formula & symmetry & method & rigidity modulus [GPa] & Young modulus [GPa] \\
\hline
Li$_2$Ni$_6$RhH$_9$ & P$\bar{3}$m1 & r2SCAN & 58 & 152 \\
Zr4N3Cl2 & P-3m1 & LDA & 35 & 92 \\
MgCrCo2P2 & P21/m & r2SCAN & 102 & 251 \\
Ti$_3$Cr$_2$Ge$_3$ & P6$_3$/mcm & PBEsol & 67 & 177 \\
K3O & P63/mcm & r2SCAN+rVV10 & 2 & 5 \\
Lu$_3$BiMo$_2$O$_{12}$ & C2 & r2SCAN+U & 49 & 128 \\
Zn$_2$HfSe$_4$ & I$\bar{4}$ & r2SCAN+rVV10 & 17 & 44 \\
Mg$_2$Be$_8$Se$_7$S$_3$ & P$\bar{4}$m2 & r2SCAN+rVV10 & 45 & 113 \\
LiSnMoF$_6$ & P$\bar{3}$1c & r2SCAN+U & 19 & 52 \\
SnSb2 & P-3m1 & r2SCAN+rVV10 & 30 & 77 \\
MgZn$_2$Al$_2$Ge$_2$ & P$\bar{3}$m1 & PBEsol & 39 & 97 \\
Na$_3$MgP & P4/nmm & r2SCAN & 11 & 27 \\
RbIn$_4$As$_4$ & P$\bar{3}$m1 & r2SCAN & 19 & 49 \\
Sc$_4$CON$_2$ & P$\bar{3}$m1 & PBEsol & 134 & 324 \\
NiRuAl$_2$ & P4/mmm & r2SCAN & 128 & 317 \\
KAu$_4$Ga$_6$ & I4/mmm & r2SCAN & 13 & 37 \\